According to HSE06, a nearest-neighbor W_Hf–Ca_Hf pair in monoclinic hafnium oxide in No. 14 (charge -2, spin 1, about C1 symmetry, nucleus: Hf with 7 O at 1.97 to 2.30 Å, 3.39 Å from the atom with the most spin) (remark: hardly checked against measurements for such a metal; the isotropic part lacks core polarization) has an isotropic ¹⁷⁷Hf hyperfine coupling a of 4.11 MHz and an axial ¹⁷⁷Hf hyperfine coupling b (A∥ = a + 2b) of 0.47 MHz.